Simulation summary

RbCdYCl$_{6}$ (rubidium cadmium yttrium chloride) (space group #149)
functional: r2SCAN
atomic volume: 32.9 A^3/atom